First-principles data

Formula; Case; Functional; Remark; Isotropic hyperfine parameter a for ²⁷Al [MHz]; ²⁷Al anisotropic hyperfine constant b (A∥ = a + 2b) [MHz]
alpha-alumina; complex formed by yttrium at the aluminum position and the oxygen vacancy (Y_Al–V_O), charge +1, spin 1/2, about C1 symmetry, nucleus: Al with 5 O at 1.82 to 1.95 Å, with the most spin; PBEsol on HSE06 geometries; the isotropic part lacks core polarization; 188; 15.7
aluminum nitride (AlN); chromium at the aluminum position (Cr_Al), charge +2, spin 1/2, about Cs symmetry, nucleus: Al with 4 N at 1.87 to 1.98 Å, 3.12 Å from the atom with the most spin; PBEsol on HSE06 geometries; the isotropic part lacks core polarization; 3.13; 0.48